Calculated properties

binary-encounter-Bethe (BEB) theory on G0W0 levels//ωB97X-D3(BJ) run on gaseous MnBr(CO)2, name: bromodicarbonylmanganese (remark: not checked against measurements) finished: total electron ionization (EI) cross-section maximum = 14.1 Å², incident electron energy at maximum ionization cross section = 82 eV
binary-encounter-Bethe (BEB) theory on G0W0 levels//ωB97X-D3(BJ) run on gaseous ZnH(OEt), name: ethoxohydridozinc (remark: this method missed its lab check) finished: total electron ionization (EI) cross-section maximum = 10.9 Å²
binary-encounter-Bethe (BEB) theory on G0W0 levels//ωB97X-D3(BJ) run on gaseous Mo(iPrCp)2H2, name: dihydridobis(isopropylcyclopentadienyl)molybdenum (remark: not checked against measurements) finished: total electron ionization (EI) cross-section maximum = 50.7 Å², incident electron energy at maximum ionization cross section = 69 eV
binary-encounter-Bethe (BEB) theory on Hartree-Fock orbitals with an ωB97M-V threshold run on gaseous InClBr2, name: dibromochloroindium (remark: this method missed its lab check) finished: total electron ionization (EI) cross-section maximum = 13.9 Å²
binary-encounter-Bethe (BEB) theory on G0W0 levels//ωB97X-D3(BJ) run on gaseous Ge(OH)(Me-amd), name: (N,N'-dimethylacetamidinato)(hydroxo)germanium (remark: this method missed its lab check) finished: total electron ionization (EI) cross-section maximum = 21.2 Å²
binary-encounter-Bethe (BEB) theory on G0W0 levels//ωB97X-D3(BJ) run on gaseous BiF5, name: bismuth pentafluoride (remark: this method missed its lab check) finished: total electron ionization (EI) cross-section maximum = 9.17 Å²
binary-encounter-Bethe (BEB) theory on G0W0 levels//ωB97X-D3(BJ) run on gaseous Ir(NH2)2, name: diamidoiridium (remark: not checked against measurements) finished: total electron ionization (EI) cross-section maximum = 13.6 Å², incident electron energy at maximum ionization cross section = 70 eV
binary-encounter-Bethe (BEB) theory on G0W0 levels//ωB97X-D3(BJ) run on gaseous BCl(OH)2, name: chlorodihydroxyborane (remark: this method missed its lab check) finished: total electron ionization (EI) cross-section maximum = 8.56 Å²
binary-encounter-Bethe (BEB) theory on Hartree-Fock orbitals with an ωB97M-V threshold run on gaseous BiH3, name: bismuth trihydride (remark: this method missed its lab check) finished: total electron ionization (EI) cross-section maximum = 6.34 Å²
binary-encounter-Bethe (BEB) theory on Hartree-Fock orbitals with an ωB97M-V threshold run on gaseous Sb(NH2)3, name: triamidoantimony (remark: this method missed its lab check) finished: total electron ionization (EI) cross-section maximum = 11.9 Å²
binary-encounter-Bethe (BEB) theory on Hartree-Fock orbitals with an ωB97M-V threshold run on gaseous InBr3(OMe2), name: tribromo(dimethyl ether)indium (remark: this method missed its lab check) finished: total electron ionization (EI) cross-section maximum = 22.1 Å²
binary-encounter-Bethe (BEB) theory on Hartree-Fock orbitals with an ωB97M-V threshold run on gaseous PbMe4, name: tetramethyllead (remark: this method missed its lab check; too low, as an outer core shell is left out) finished: total electron ionization (EI) cross-section maximum = 17.1 Å²